| formula | space group | case | functional | cleavage energy Ecl [J m-2] |
|---|---|---|---|---|
| ScGe2SbS5 | P3m1 | nanosheet, number of layers: 2 | rev-vdW-DF2 | 0.44 |